With WC, we obtain for In2PAs (11-20) (space group P3m1) (thickness t = 6.4 Å) an electron affinity of 4.16 eV. Calculations on MgHgZnTe3 (11-20) (space group P3m1) (thickness t = 9.0 Å) with PBE+D3 yield an electron affinity of 3.80 eV. Calculations on Bi incorporated on the Mo sublattice (next to 4 S and 2 Se) in a sheet of MoSSe (8.33% Bi doping) with HSE06@PBE yield an electron affinity of 4.81 eV. With PBEsol, we obtain for a 2D sheet of W3S5Te (space group Cm) (1L) (remark: doubtful) an electron affinity of 3.44 eV. With PBE, we obtain for the (11-20) surface of CdHgS2 (space group P3m1) (8.3 Å film) an electron affinity of 4.47 eV. With r²SCAN, we obtain for PbCl2-type ytterbium dihydride (110) (thickness t = 4.4 Å) (remark: 4f levels left out) an electron affinity of 1.18 eV. Calculations on a 2D sheet of Bi3SbTe6 (space group Pm) (thickness of 2 layers) with PBE+D3(BJ) (remark: doubtful) yield an electron affinity of 4.37 eV. With LDA, we obtain for a 2D sheet of Sn2SSe (space group Pmc2_1) (thickness of 3 layers) (remark: doubtful) an electron affinity of 3.96 eV. Calculations on a sheet of ScSbTe3 with revTPSS yield an electron affinity of 4.81 eV. With PBE, we obtain for the (0001) surface of corundum-type In2O3 (space group R-3c) (19.3 Å film) an electron affinity of 5.12 eV. Experiment gives In2O3 (Ia-3) an electron affinity of 4.5 eV. Calculations on a 2D sheet of tin monoxide (space group Pmn2_1) (1L) with PBE0@PBE yield an electron affinity of 2.30 eV. Experiment gives SnO (P4/nmm) an electron affinity of 3.8 eV (printed film about 4 nm thick, UPS). With HSE03, we obtain for thallium bismuth telluride (10-10) (space group R-3m) (thickness t = 6.6 Å) (remark: doubtful: the step to a band edge, which was taken from another method's bands, may not hold here) an electron affinity of 4.31 eV. Calculations on a 2D sheet of GeSb2Se2Te2 (space group R3m) (1L) with rev-vdW-DF2 (remark: doubtful) yield an electron affinity of 5.09 eV. With PBE+D3, we obtain for a 2D sheet of alpha-bismuth selenide (thickness of 2 layers) an electron affinity of 5.07 eV. Calculations on wurtzite zinc sulfide (11-20) (thickness t = 7.7 Å) with HSE06@PBE yield an electron affinity of 3.29 eV. Experimentally, ZnS (cubic, F-43m) has an electron affinity of 3.9 eV (298 K). Calculations on the (110) surface of MgO (space group Fm-3m) (13.4 Å film) with PBEsol yield an electron affinity of 2.52 eV. Experiment gives MgO (Fm-3m) an electron affinity of 0.85 eV.